Calculated properties

low-density a-InGaZnO$_{4}$ model with ρ = 4.75 g·cm⁻³, In atom (neighbours O at 2.06, 2.10, 2.14, 2.17 and 2.19 Å; nearest metal Zn at 3.08 Å), melt-quench model no. 4, without defects; HSE06 ΔSCF on r2SCAN geometries (remark: not checked against measurements; a learned potential made the glass); In 3d BE shift vs. mean In BE of the defect-free film: -0.23 eV